When a surface Si atom (bonded to 4 O, and to N of the adsorbate; 1.4 Å below the adsorbate-free surface's top heavy atom) beside intact adsorbed SiMe3(NEt2) on dehydrated amorphous SiO2 surface exposing strained silicon atoms and bearing 1.4 free OH groups per square nanometer (coverage 0.69 per nm²) is calculated with r2SCAN+rVV10 (remark: one small patch, and a learned potential made the glass; the surface is metastable, as it has a lower form), the shortest Si–O bond is 1.72 Å, the longest Si–O bond length is 1.73 Å and the bond length between surface Si and adsorbate N is 2.00 Å.

When the gas-phase ligand exchange ScCl3 + Al(CH3)3 → Sc(CH3)Cl2 + Al(CH3)2Cl is calculated with ωB97M-V//ωB97X-D3(BJ) (remark: not checked against measurements), the reaction enthalpy ΔHr (298 K) is 41.3 kJ mol⁻¹, the reaction Gibbs energy ΔrG at 100 °C and 1 bar is 31.3 kJ mol⁻¹, the reaction Gibbs energy ΔrG at 200 °C and 1 bar is 28.5 kJ mol⁻¹, the reaction Gibbs energy ΔrG at 300 °C and 1 bar is 25.7 kJ mol⁻¹ and the reaction Gibbs energy ΔrG at 400 °C and 1 bar is 22.9 kJ mol⁻¹.

We ran HSE06-D3//r2SCAN+rVV10 on SiBr4 adsorbed on Si(100)-(2×1) with one OH and one H per dimer, all OH on the same side of the row (coverage 0.85 per nm², intact) (remark: not checked against measurements) and found that its adsorption energy, negative when adsorption is favourable is -0.62 eV.

When gaseous Mg(SiH3)2 is calculated with PBE0-D3(BJ), the Mg-Si bond distance, center to ligand is 2.580 Å, the partial charge on the central Mg from IAO population analysis is 1.17 e and the atoms-in-molecules (AIM) charge of the central Mg atom is 1.41 e.